First-principles data

crystal; symmetry; case; theory; result
cubic Mg2GeSe4; Fd-3m, #227; -; PET-MAD-S 1.6 (machine-learned potential); ΔHf -0.9 eV per atom
tetragonal BaMgAg; I4/mmm, #139; neutral Ba vacancy, 30-atom cell, from the pure elements; DFT-PBEsol; formation energy 1.6 eV